Computed values

Calculations on Ba2MgInSi2 (Pmm2) with GGA-PBEsol yield a volume per atom of 29.6 Å³ per atom.